PtGe2 (Pnnm); PBEsol; density of states within about 0.4 eV of the Fermi level 0.362 states/eV per atom
rock-salt YN (Fm-3m), (001) surface, 12.1 Å film; BLYP (remark: doubtful: it includes the strain energy of another functional's geometry); surface energy 0.85 J/m2
orthorhombic indium antimonide (InSb) (Cmcm, orthorhombic), cadmium replacing indium (Cd_In) (next to 6 Sb), 1 in 12; PET-OMat-S (machine-learned potential); substitution energy 0.04 eV
chalcopyrite BCuS2; PBE (remark: doubtful: it includes the strain energy of another functional's geometry); formation energy -0.34 eV/atom
(010) orthorhombic O4RuW surface (Cmmm, orthorhombic), 3.4 Å film; r2SCAN (remark: doubtful: it includes the strain energy of another functional's geometry); surface energy 0.95 J/m2
monoclinic BiSb3Te6 (Cm, monoclinic), 2D form, 1 layer; PBE+D3(BJ); electron affinity 3.95 eV
TaNb3N4 (P-6m2), neutral Nb vacancy (site 2 of 2), 32-atom cell, from the pure elements; PET-OMAD-S (machine-learned potential); formation energy 1.65 eV
trigonal B3P2Sb (P3m1, trigonal), neutral missing phosphorus atom (v_P) (site 1 of 2), 24-atom cell; HSE06@PBE; calculated widest gap near the Fermi level 0.931 eV; calculated gap between filled and empty levels 0.931 eV; net spin moment of the cell 1 μB; largest spin moment on one atom 0.127 μB
L12 Au3Cu, lithium replacing copper (Li_Cu), 1 in 8; PBEsol; density of states within about 0.4 eV of the Fermi level 0.295 states/eV per atom
WTi3O8 (Cmmm); PBE; lattice constant a 6.596 Å; lattice constant b 6.719 Å; lattice constant c 5.912 Å
molybdenum trioxide (MoO3), 2D form; r²SCAN+rVV10; ionization energy 8.87 eV
cubic Cs3F4K (Pm-3m, cubic); PBEsol; bulk modulus 26 GPa
MoSe8W3, 2D form; PBEsol; mean distance to the nearest neighbour 2.520 Å; height between the outermost atoms 3.344 Å; lattice constant a 6.536 Å; mean distance from Mo to its 6 nearest neighbours 2.519 Å; mean distance from W to its 6 nearest neighbours 2.522 Å
AsGeSe, neutral missing selenium atom (v_Se) in a sheet, 24-atom cell; HSEsol (remark: doubtful); electron affinity 4.28 eV
tetragonal ClH3K2Na2 (I4/mmm, tetragonal); RPBE; volume 24.5 Å³/atom
tetragonal Pb2SSe (P4mm, tetragonal), tin replacing lead (Sn_Pb) (next to 2 S and 4 Se), 1 in 16; rev-vdW-DF2; lattice constant a 4.287 Å; lattice constant c 6.078 Å; mean distance from the doped site to its 6 nearest neighbours 3.005 Å; change in volume per atom -0.207 %
trigonal Al2NP (P3m1, trigonal), lead replacing aluminum (Pb_Al) (3-fold site), 1 in 18; PBEsol (remark: doubtful: it includes the strain energy of another functional's geometry); substitution energy 1.87 eV
(010) orthorhombic GeNiPdSi surface (Pmc21, orthorhombic), 17.7 Å film; PBE (remark: doubtful: it includes the strain energy of another functional's geometry); surface energy 1.38 J/m2
monoclinic tantalum diarsenide (TaAs2) (C2/m, monoclinic); PBEsol; shortest distance between two atoms 2.441 Å
GeS4Sn, 2D form; SCAN; electron affinity 5.54 eV
orthorhombic O4TiV (Cmmm, orthorhombic); SevenNet-l3i5 (machine-learned potential); volume 10.5 Å³/atom
(11-20) trigonal MgTe2Zn surface (P3m1, trigonal), 11.2 Å film; PBE; mean distance to the nearest neighbour 2.682 Å; distance between the film's outermost nuclei 9.520 Å; shortest distance between two atoms 2.599 Å
gahnite (zinc aluminate), neutral aluminum antisite on the zinc site (Al_Zn), 28-atom cell, from the pure elements; r2SCAN; formation energy 0.09 eV
(11-20) wurtzite aluminum nitride surface (P63mc, hexagonal), 7.8 Å film; PBE0@PBE; calculated band gap 4.63 eV; vs measured: bulk AlN (2H, P63mc): band gap = 6.2 eV (300 K)